Calculated properties

With r²SCAN+rVV10, we obtain for a Hf atom (bonded to O and 11 C, and to O of the surface) of intact adsorbed Hf(MeCp)2Me(OMe) on hydroxylated (-111) face of monoclinic-phase ZrO2 bearing 4.5 bridging OH groups per square nanometer (at a coverage of 0.75/nm²) a bond length d(Hf-O) of 2.22 Å, a shortest Hf–C bond length of 2.30 Å, a largest bonded Hf–C distance of 2.69 Å, a d(Hf–O_surf) of 2.26 Å and a vertical offset Δz from the highest non-H atom of the pre-adsorption surface of 2.1 Å.
Calculations on the point defect Mo_Al in alpha-aluminum oxide (R-3c, #167) (net magnetization 1 μB (q = -2), 0 μB (q = -3)) with DD-r²SCAN yield a generalised configuration coordinate offset ΔQ between the -2 and -3 charge states of 1.10 amu^½ Å and a maximum ionic displacement between the -2 and -3 charge states of 0.08 Å.
Calculations on the ion-pair process e⁻ + SnCl3(NSi2H6)(g) → SnCl3⁻(g) + NSi2H6⁺(g, rearranged) + e⁻ with CCSD(T)//ωB97X-D3(BJ) (remark: not checked against measurements) yield a thermochemical threshold at 0 K of 5.13 eV.
Calculations on a Ga atom (bonded to 5 O at 1.83 to 2.03 Å) in Ga2O3 in the amorphous state (undefected host, quenched structure no. 5) with HSE06 on r²SCAN geometries (remark: such values missed their lab check; a learned potential made the glass) yield a NQCC C_Q for Ga-71 of 14.9 MHz.
Calculations on an O atom (bonded to 3 Zn; 3.10 Å from the defect) at an O vacancy (charge 0; the missing O was bonded to 1 Ga and 3 Zn; nearest metals Ga at 1.6 Å, Zn at 1.7 Å, Zn at 1.8 Å, Zn at 2.7 Å and Zn at 3.0 Å) in amorphous mixed oxide of indium, gallium and zinc in the atomic proportions 1:3:6 with DFT-r2SCAN (remark: not checked against measurements; a learned potential made the glass; with the core hole its sign may differ) yield an initial-state ΔBE(O 1s) vs. the O mean in the defect-free film of -0.26 eV and a change in the atom's initial-state O 1s binding energy on introducing the defect of -0.10 eV.
With DFT-PBEsol, we obtain for a 4-atom indium cluster adsorbed on the α-cristobalite SiO2(101) surface bearing 2.4 trimethylsiloxy and 2.4 OH groups per nm² (most stable cluster geometry obtained, surface reaction not included) (remark: the same calculation in r2SCAN+rVV10 missed its lab check; an atom lies within the surface; may include a change of the surface itself; includes the cost of raising sunken adatoms to the surface; the flat form isn't level) an energy gain per atom on clustering of isolated adatoms (positive if clustering is favorable) of 0.93 eV and a reaction energy for cluster(N) → cluster(N−1) + isolated adatom, all adsorbed of 1.71 eV.
With HSE06 ΔSCF on r²SCAN+rVV10 geometries, we obtain for an N atom (bonded to 2 C and Hf) of intact adsorbed Hf(NMe2)4 on bare AlN(10-10) (coverage 0.59 per nm²) (remark: its lab check passed, but had no case like this; partly dissociated, with a bond stretched by over 18%) a N 1s core ionization energy (relative to the vacuum level of the surface with no adsorbate, calibrated using one experimental peak) of 403.08 eV and a N 1s binding energy shift relative to the substrate peak of 1.96 eV.
With PBE0-D3(BJ)//ωB97X-D3(BJ), we obtain for the gas-phase ion-pair formation e⁻ + Mg(OH)(Me-amd) → Mg(OH)⁺ + Me-amd⁻ + e⁻ (Me-amd: N,N'-dimethylacetamidinato) (remark: not checked against measurements) a thermochemical threshold at 0 K of 10.10 eV.
Calculations on the reaction Me-amd* → CH3NC(CH3)NCH2* + H* on Ru(10-15) precovered with 23.6 B per nm² (1.35 nm² cell, Me-amd: N,N'-dimethylacetamidinate) with rev-vdW-DF2 (remark: this method missed its lab check on clean surfaces' barriers; the surface itself rearranges; the layer rearranges into a higher form than its reference, and a lower one may exist; the barrier may be far too high, as the path may not begin at the reactant's lowest pose; the search may have missed a lower arrangement of the layer; the barrier may be too low, as DFT didn't follow the whole path) yield an energy barrier for the surface reaction from the adsorbed initial state of 1.28 eV.
Calculations on the reaction O2* → 2 O* on Si-terminated HfSi(210) (axes b < c < a) with rev-vdW-DF2 (remark: this method missed its lab check; it probably has a faster way to split; the saddle is mainly another motion than the bond's breaking) yield an energy barrier for the surface reaction from the adsorbed initial state of 0.07 eV and an ETS − E(gas-phase reactant) of -2.79 eV.
With HSE06 on r²SCAN geometries, we obtain for an O atom (bonded to 2 In and 2 Ga; 2.72 Å from the defect) at an O vacancy holding one H (charge -1; as H on metal; the missing O was bonded to 2 In and 2 Ga; nearest metals Ga at 1.6 Å, Ga at 1.7 Å, In at 2.5 Å, In at 2.9 Å and In at 3.5 Å) in amorphous mixed oxide of indium, gallium and zinc in the atomic proportions 3:2:1 (remark: such values missed their lab check; a learned potential made the glass; metals trap two of the electrons, and in HSE06 such forms are almost never as stable as charge +1; includes a lasting rearrangement of the glass; the sign means little, as η is near 1) a ¹⁷O quadrupolar coupling constant C_Q of 2.37 MHz.
With HISS, we obtain for oxygen interstitial near the heterointerface of an amorphous Al2O3 film on amorphous InGa3Zn2O8 (0.2 Å deep in amorphous Al2O3 measured from interface 1, +1 state with 1 Ga and 1 O neighbours, -2 state with 2 Ga and 1 Zn neighbours) (remark: one site in one model; its depth differs with its charge; the same calculation in HSE06 missed its lab check) an effective electron correlation energy, U_eff, of the defect in charge state 0 of 0.81 eV and an effective electron correlation energy, U_eff, of the defect in charge state -1 of -0.63 eV.